First-principles data

SevenNet-l3i5 (machine-learned potential) gives Zn2PI (R3m, rhombohedral) a V/N of 26.4 Å³/atom.
PBEsol gives Sc2ZrAs2SeS (Pmmm, orthorhombic) (periodic 1/1 multilayer) a V/N of 21.3 Å³/atom.